DFT results

Compound & Space group & Method & Anisotropy energy E$_{ani}$ [meV per magnetic atom] \\
\hline
Mn$_4$AuGaC$_2$ & P$\bar{6}$m2 & r²SCAN + spin-orbit coupling & -0.15 \\
NbV$_2$Rh$_3$ & P4/mmm & r²SCAN + spin-orbit coupling & 0.036 \\
CsMnScCl$_6$ & P312 & r²SCAN + spin-orbit coupling & -0.0010 \\
MnSnRuO$_6$ & P4$_2$nm & r²SCAN + spin-orbit coupling & 1.1 \\
MoCoP & Pnma & r²SCAN + spin-orbit coupling & 0.023 \\
Co$_2$Ni$_5$Pt & Immm & r²SCAN + spin-orbit coupling & 0.20 \\
Y$_6$CrTe$_2$ & P$\bar{6}$2m & r²SCAN + spin-orbit coupling & -0.19 \\
FeCo & P4mm & r²SCAN + spin-orbit coupling & -0.020 \\
TiCoCu & I4mm & r²SCAN + spin-orbit coupling & -0.17 \\
Mn$_3$Ga$_2$Al & Cmmm & r²SCAN + spin-orbit coupling & 0.0028 \\
Sr$_3$Ir$_2$O$_9$ & R$\bar{3}$c & r²SCAN + spin-orbit coupling & 9.9 \\
Ti$_6$MoCo & I4/mmm & r²SCAN + spin-orbit coupling & 0.018 \\
Sc$_4$Co$_2$IrCu & R$\bar{3}$m & r²SCAN + spin-orbit coupling & 0.16 \\
potassium hexachloromanganate(II) (K$_4$MnCl$_6$) & Im$\bar{3}$m & r²SCAN + spin-orbit coupling & 0.0018 \\
Fe$_2$Co$_3$ & I4/mmm & r²SCAN + spin-orbit coupling & -0.014 \\